Computed values

r2SCAN run on Ta₂Ni₃ (P4/nmm, no. 129) finished: shear modulus = 90.7 GPa, Young's modulus = 241 GPa, Poisson ratio = 0.33, density = 13.3 g/cm³, hydrostatic bulk modulus = 232 GPa, universal anisotropy index = 0.74
r2SCAN run on MgPdBi (F-43m, no. 216) finished: shear modulus = 27.4 GPa, Young's modulus = 73.7 GPa, Poisson ratio = 0.34, density = 8.36 g/cm³, hydrostatic bulk modulus = 78.7 GPa, universal anisotropy index = 0.04
r2SCAN run on Sr₃V₂O₃S₄ (P6₃, no. 173) finished: shear modulus = 20.0 GPa, Young's modulus = 53.5 GPa, Poisson ratio = 0.34, density = 3.76 g/cm³, hydrostatic bulk modulus = 53.9 GPa, universal anisotropy index = 0.37
r2SCAN run on Y₂PdGe (P2₁/m, no. 11) finished: shear modulus = 43.9 GPa, Young's modulus = 113 GPa, Poisson ratio = 0.28, density = 6.44 g/cm³, hydrostatic bulk modulus = 86.2 GPa, universal anisotropy index = 0.59
r2SCAN+U run on BaCo₃(P₂O₇)₂ (P2₁/c, no. 14) finished: shear modulus = 46.4 GPa, Young's modulus = 119 GPa, Poisson ratio = 0.28, density = 4.13 g/cm³, hydrostatic bulk modulus = 89.7 GPa, universal anisotropy index = 0.25
r2SCAN run on La₂Ni₃RuP₄ (P-4m2, no. 115) finished: shear modulus = 76.2 GPa, Young's modulus = 194 GPa, Poisson ratio = 0.27, density = 7.15 g/cm³, hydrostatic bulk modulus = 142 GPa, universal anisotropy index = 0.26
r2SCAN run on HfPt₆Zn (P4/mmm, no. 123) finished: shear modulus = 91.9 GPa, Young's modulus = 245 GPa, Poisson ratio = 0.33, density = 19 g/cm³, hydrostatic bulk modulus = 241 GPa, universal anisotropy index = 0.30
r2SCAN run on V₈Mn (I4/mmm, no. 139) finished: shear modulus = 28.3 GPa, Young's modulus = 79.6 GPa, Poisson ratio = 0.41, density = 6.60 g/cm³, hydrostatic bulk modulus = 142 GPa, universal anisotropy index = 5.3
r2SCAN+rVV10 run on CsYCdBr6 (P312) finished: shear modulus = 4.7 GPa, Young's modulus = 12.7 GPa, Poisson ratio = 0.35, density = 3.80 g/cm³, hydrostatic bulk modulus = 12.3 GPa, universal anisotropy index = 3.2
r2SCAN run on La₂MgRh₄Sb₃ (P-4m2, no. 115) finished: shear modulus = 32.6 GPa, Young's modulus = 89.7 GPa, Poisson ratio = 0.37, density = 8.45 g/cm³, hydrostatic bulk modulus = 118 GPa, universal anisotropy index = 0.87
r2SCAN run on SrPd2Zn (R-3m) finished: shear modulus = 27.1 GPa, Young's modulus = 70.5 GPa, Poisson ratio = 0.30, density = 7.00 g/cm³, hydrostatic bulk modulus = 56.6 GPa, universal anisotropy index = 1.2
r2SCAN run on La₆Pt₁₃Al₄ (Im-3m, no. 229) finished: shear modulus = 42.8 GPa, Young's modulus = 116 GPa, Poisson ratio = 0.36, density = 12.5 g/cm³, hydrostatic bulk modulus = 137 GPa, universal anisotropy index = 0.85
r2SCAN+rVV10 run on KSn2I5 (I4/mcm) finished: shear modulus = 8.8 GPa, Young's modulus = 21.9 GPa, Poisson ratio = 0.24, density = 5.02 g/cm³, hydrostatic bulk modulus = 14.0 GPa, universal anisotropy index = 0.53
r2SCAN+rVV10 run on BaSn₂Bi (Cm, no. 8) finished: shear modulus = 15.8 GPa, Young's modulus = 41.1 GPa, Poisson ratio = 0.30, density = 7.47 g/cm³, hydrostatic bulk modulus = 33.8 GPa, universal anisotropy index = 0.45
r2SCAN run on Na4SnO4 (P-1) finished: shear modulus = 26.6 GPa, Young's modulus = 68.5 GPa, Poisson ratio = 0.29, density = 3.42 g/cm³, hydrostatic bulk modulus = 53.5 GPa, universal anisotropy index = 0.27
r2SCAN run on Y₂Sc₃S₄ (P-3m1, no. 164) finished: shear modulus = 49.0 GPa, Young's modulus = 125 GPa, Poisson ratio = 0.27, density = 3.99 g/cm³, hydrostatic bulk modulus = 90.7 GPa, universal anisotropy index = 1.1